{"compound": "LaPt2Ge2", "space_group": "P21/c", "system": "(001) surface", "method": "r2SCAN", "ΔE_CO* (r2SCAN) [eV]": -1.199}
{"compound": "WRu2", "space_group": "Cmcm", "system": "(001)-oriented surface, slab: large", "method": "r2SCAN", "ΔE_CO* (r2SCAN) [eV]": -2.053}